Computed values

formula; symmetry; functional; imaginary dielectric function ε2 (interband only) at 3 eV; imaginary dielectric function ε2 (interband only) at 5 eV
AlGa3Sc2; Fmmm; r2SCAN meta-GGA; 18; 10